Simulation summary

Q: What does r2SCAN give for Mg₃Ir₄Sn [Pmmm]?
A: The volume-normalized absorption cross section of a small nanosphere in water (400–700 nm) is 19 μm²/μm³ and the volume-normalized absorption cross section of a small nanosphere in water (700–1350 nm) is 7.8 μm²/μm³.